| compound | space group | theory | Hf 5d PDOS at EF (states/eV/Hf atom) | Ta 5d PDOS at EF (states/eV/Ta atom) | Fe 3d PDOS at EF (states/eV/Fe atom) |
|---|---|---|---|---|---|
| HfTaFe4 | F-43m | DFT (r2SCAN) | 0.45 | 0.78 | 0.45 |